DFT results

Q: What does DFT-r2SCAN give for Li substituting for Co in Ta2Co (I4/mcm) (1 in 8)?
A: The energy of substitution is 2.4 eV.

Q: What does DFT-r2SCAN give for titanium-site zirconium (site 1 of 2) in HfTi₂SiC₄ (P3m1, No. 156) (1 in 8)?
A: The energy of substitution is 0.2 eV.

Q: What does DFT-r2SCAN give for aluminum-site germanium (site 4 of 4) in Pt₂AgCuAl₄ (Pmm2, No. 25) (1 in 16)?
A: The energy of substitution is 1.4 eV.

Task: estimate the r2SCAN+SOC result for Ir substituting for Ru (site 1 of 2) in Hf5Ru3 (P4/mmm) (1 in 12) (remark: doubtful: it includes the strain energy of another functional's geometry).
Answer: energy of substitution -0.6 eV